Computed values

When Ta3W [Cmcm] (at the lattice parameters of V3W) is calculated with GGA-PBEsol, the electronic density of states near the Fermi level (within about 0.2 eV) is 0.793 states/eV per atom.